Calculated properties

wz-AlN:In,Y with 4.17% In and 4.17% Y as percentages of all cation sites, no applied stress, one SQS realization with cell contents Al44In2Y2N48 by HSE06 on r2SCAN+rVV10 geometries (remark: this method missed its lab check) => computed E_g (counting any defect levels) 4.9 eV
(111)-oriented BaTiO3/BaSnO3 perovskite superlattice, 1 and 1 cation planes in turn, stress-free, space group Fm-3m by HSE06 on r2SCAN+rVV10 geometries (remark: not checked against measurements) => computed E_g 4.6 eV
Ba:ZrO2 in the antipolar Pbca phase, 6.25 cation% Ba, with compensating V_O on 3.12% of O sites, +2% biaxial strain relative to the polar phase's (111) plane, lowest-energy orientation for this phase, one Zr30Ba2O62 SQS cell by r2SCAN+rVV10 (remark: not checked against measurements) => computed E_g (counting any defect levels) 4.2 eV
In:ZrO2 in the antipolar Pbca phase, 6.25 cation% In, with compensating V_O on 1.56% of O sites, 0% biaxial strain relative to the polar phase's (001) plane, lowest-energy orientation for this phase, one Zr30In2O63 SQS cell by LDA (remark: not checked against measurements) => computed E_g (counting any defect levels) 3.4 eV
t-phase ZrO2 (space group P42/nmc), in-plane lattice fixed to the polar phase's (011) plane at +3% biaxial strain, most stable orientation of this phase by HSE06 on r2SCAN+rVV10 geometries (remark: not checked against measurements; the tetragonal cell is distorted, and is tetragonal only on average) => computed E_g 5.4 eV
monolayer PtSSe on monolayer HfS2, S-Pt-Se from the bottom, in AbC AbC stacking, stacking notation starts at the bottom, capitals mark anions, common in-plane lattice imposed on the layers by HSE06 on r2SCAN+rVV10 geometries (remark: not checked against measurements) => computed E_g 1.6 eV
cubic rocksalt (B1) Zn0.67Mg0.33O doped with silicon on 4.17% of the cation sites, charge-balanced by vacancies on 4.17% of the cation sites, no applied stress, one SQS realization with cell contents Zn28Mg16Si2O48 by HSE06 on r2SCAN+rVV10 geometries (remark: this method missed its lab check) => computed E_g (counting any defect levels) 3.7 eV
NaTaO3 (perovskite), epitaxial (110) film, 0% in-plane biaxial strain, P-1 symmetry by DD-PBE0 on r2SCAN+rVV10 geometries (remark: not checked against measurements) => computed E_g 4.5 eV
layered hexagonal (held flat) GaN with Mg on 8.33% of the cation sites and Sn on 8.33% of the cation sites, stress-free, one quasi-random Ga40Mg4Sn4N48 cell by HSE06 on r2SCAN+rVV10 geometries (remark: this method missed its lab check) => computed E_g (counting any defect levels) 2.2 eV
Zn/Si co-doped rocksalt Al0.75Sc0.25N with 4.17% Zn and 4.17% Si on the cation sites, no applied stress, one SQS realization with cell contents Al32Sc12Si2Zn2N48 by HSE06 on r2SCAN+rVV10 geometries (remark: this method missed its lab check) => computed E_g (counting any defect levels) 2.9 eV
wurtzite Al0.75Sc0.25N with Be on 2.08% of the cation sites and O on 2.08% of the anion sites, stress-free, one quasi-random Al35Sc12BeN47O cell, lowest unconstrained path found for polarization reversal in 48 formula units by HSE06 on r2SCAN+rVV10 geometries => computed E_g (at the transition state) 4.1 eV
wurtzite AlN with Mg on 16.7% of the cation sites and Si on 16.7% of the cation sites, (0001) film at +1% biaxial strain, one quasi-random Al32Mg8Si8N48 cell, lowest unconstrained path found for polarization reversal in 48 formula units by HSE06 on r2SCAN+rVV10 geometries => computed E_g (at the transition state) 4.2 eV
antipolar Pbca phase of Hf0.5Zr0.5O2 with Ga and V substituted on 9.38% and 9.38% of the cation sites, respectively, no applied stress, one SQS realization with cell contents Hf13Zr13Ga3V3O64 by HSE06 on r2SCAN+rVV10 geometries (remark: not checked against measurements) => computed E_g (counting any defect levels) 3.1 eV
non-polar orthorhombic HfO2 (space group Pbcn) co-doped with 9.38 cat.% Ga and 9.38 cat.% V, no applied stress, one SQS realization with cell contents Hf26Ga3V3O64 by r2SCAN+rVV10 (remark: not checked against measurements) => computed E_g (counting any defect levels) 2.4 eV
MgCl2 on PtSe2 (antiparallel heterobilayer, AbC BaC stacking), stacking notation starts at the bottom, capitals mark anions, common in-plane lattice imposed on the layers by LDA (remark: not checked against measurements) => computed E_g 1.3 eV
a 6-layer stack of WSe2 in AbA BcB CaC BcB CaC BcB stacking, sites lettered from the bottom, anions in capitals by HSE06 on r2SCAN+rVV10 geometries (remark: not checked against measurements) => computed E_g 1.6 eV
wurtzite GaN with Zn on 8.33% of the cation sites and Ti on 8.33% of the cation sites, (0001) film at 0% biaxial strain, one quasi-random Ga40Zn4Ti4N48 cell, uniform polarization reversal through the layered hexagonal structure by HSE06 on r2SCAN+rVV10 geometries => computed E_g (at the transition state) 2.9 eV
Al:ZrO2 (polar Pca2_1, 12.5% cation substitution, dopants clustered on adjacent sites, compensating vacancies on 3.12% of O sites), fully relaxed Zr28Al4O62 supercell by HSE06 on r2SCAN+rVV10 geometries (remark: not checked against measurements) => computed E_g (counting any defect levels) 5.1 eV
bilayer of MoSiGeN4 (N-Ge-N-Mo-N-Si-N from the bottom) on WSi2N4 in AbBcBbA BaAcAaB stacking, stacking notation starts at the bottom, capitals mark anions, common in-plane lattice imposed on the layers by HSE06 on r2SCAN+rVV10 geometries (remark: not checked against measurements) => computed E_g 1.2 eV
Y:HfO2 in the antipolar Pbca phase, 6.25 cation% Y, with compensating V_O on 1.56% of O sites, +1% biaxial strain relative to the polar phase's (001) plane, lowest-energy orientation for this phase, one Hf30Y2O63 SQS cell by r2SCAN (remark: not checked against measurements) => computed E_g (counting any defect levels) 4.5 eV
tetragonal (P42/nmc) Hf0.25Zr0.75O2 with Al on 6.25% of the cation sites and compensating vacancies on 1.56% of the O sites, stress-free, one quasi-random Zr23Hf7Al2O63 cell by PBEsol (remark: not checked against measurements) => computed E_g (counting any defect levels) 3.9 eV
wurtzite-type Al0.67Sc0.33N doped with hafnium on 8.33% of the cation sites and carbon on 8.33% of the anion sites, zero external stress, single Al28Sc16Hf4C4N44 SQS cell, lowest-lying free (unconstrained) switching path found, 48-f.u. cell by HSE06 on r2SCAN+rVV10 geometries => computed E_g (at the transition state) 2.4 eV
polar Pca2₁ phase of HfO2 with 12.5 cat.% Ce, film orientation (001), -2% biaxial strain, Hf28Ce4O64 simulation cell, one quasi-random structure by HSE06 on r2SCAN+rVV10 geometries (remark: not checked against measurements) => computed E_g (counting any defect levels) 4.0 eV
Ho-substituted m-phase ZrO2 (P21/c) with a Ho cation fraction of 18.8% and a compensating O-vacancy fraction of 4.69%, no applied stress, one SQS realization with cell contents Zr26Ho6O61 by HSE06 on r2SCAN+rVV10 geometries (remark: not checked against measurements; 4f levels left out) => computed E_g (counting any defect levels) 5.1 eV
Ga/V co-doped tetragonal ZrO2 (P42/nmc) with 3.12% Ga and 3.12% V on the cation sites, no applied stress, one SQS realization with cell contents Zr30GaVO64 by LDA (remark: not checked against measurements) => computed E_g (counting any defect levels) 2.5 eV
polar orthorhombic (Pca21) HfO2 with Gd on 6.25% of the cation sites and compensating vacancies on 1.56% of the O sites, (001) film at -3% biaxial strain, one quasi-random Hf30Gd2O63 cell, uniform polarization reversal through the tetragonal structure by HSE06 on r2SCAN+rVV10 geometries (remark: 4f levels left out) => computed E_g (at the transition state) 5.2 eV
polar o-HfO2 with 12.5% of the cations replaced by Gd and 3.12% of the O sites left vacant as compensation, biaxially strained (+2%) (001) film, single Hf28Gd4O62 SQS, coherent polarization reversal, O-crossing path through Pbcm (cation planes traversed) by HSE06 on r2SCAN+rVV10 geometries (remark: 4f levels left out) => computed E_g (at the transition state) 4.8 eV
sphalerite-structure AlN:(Be,Ti) with 8.33 at.% Be and 8.33 at.% Ti relative to all cations, no applied stress, one SQS realization with cell contents Al40Be4Ti4N48 by LDA (remark: the same calculation in HSE06 missed its lab check) => computed E_g (counting any defect levels) 2.2 eV
Ta-substituted SrZrO3 perovskite (2 Ta replacing Zr, 1 Sr vacancy, 8-f.u. cell), lowest-energy config. found, stress σ = 0, s.g. P1 by DD-PBE0 on r2SCAN+rVV10 geometries (remark: not checked against measurements) => computed E_g 5.3 eV
a bilayer of boron phosphide on MoSSe (Se-Mo-S from the bottom) in AbA Ca stacking, sites lettered from the bottom, anions in capitals, strained to a common lattice by HSE06 on r2SCAN+rVV10 geometries (remark: not checked against measurements) => computed E_g 1.3 eV
sphalerite-structure AlN:(Be,Si) with 4.17 at.% Be and 4.17 at.% Si relative to all cations, no applied stress, one SQS realization with cell contents Al44Be2Si2N48 by PBEsol (remark: the same calculation in HSE06 missed its lab check) => computed E_g (counting any defect levels) 2.6 eV
4-layer GaS slab in the AbbA/CaaC/AbbA/BaaB stacking order, stacking order: bottom → top, anions: uppercase by HSE06 on r2SCAN+rVV10 geometries (remark: not checked against measurements) => computed E_g 2.6 eV